Computed values

Within DFT-r2SCAN, Ca2Ir2Zn (Immm) is found to have a shear modulus of 41 GPa and an elastic modulus of 108 GPa.

Within DFT-r2SCAN, AlRh5Ti2 (Pbam) is found to have a shear modulus of 108 GPa and an elastic modulus of 279 GPa.